Simulation summary

Q: What does r2SCAN+rVV10 give for vacancy-compensated Sc-doped Pca2₁ ZrO2, Sc on 12.5% of cation sites and vacancies on 3.12% of O sites ((001)-oriented film, ε = 0% (biaxial), one Zr28Sc4O62 special quasirandom structure, monodomain, x1 along the long cell axis, x3 along P referenced to fluorite) (remark: not checked against measurements)?
A: The piezoelectric constant e31 is 1.30 C/m², the piezoelectric constant e32 is -1.65 C/m², the piezoelectric constant e15 is 0.10 C/m² and the piezoelectric constant e24 is 0.88 C/m².

Q: What does DFT (r2SCAN) give for the polar Pca2₁ phase of ZrO2 with 3.12 cat.% Si and 3.12 cat.% Ti (no applied stress, random alloy modelled by one Zr30SiTiO64 SQS, single-domain, axis convention: 1 the longest axis, 3 parallel to P on the fluorite-referenced branch) (remark: not checked against measurements; the polar phase is strongly distorted)?
A: The piezoelectric constant e31 is -0.87 C/m², the piezoelectric constant e32 is -2.16 C/m², the piezoelectric constant e15 is -0.17 C/m² and the piezoelectric constant e24 is 1.29 C/m².

Task: estimate the r2SCAN+rVV10 result for polar orthorhombic (Pca21) HfO2 with Sc on 9.38% of the cation sites and V on 9.38% of the cation sites (stress-free, one quasi-random Hf26Sc3V3O64 cell, single domain, axis 1 the long one and 3 along the polarization as counted from fluorite) (remark: not checked against measurements).
Answer: piezoelectric constant e31 -2.64 C/m², piezoelectric constant e32 -1.41 C/m², piezoelectric constant e15 -0.69 C/m² and piezoelectric constant e24 0.32 C/m²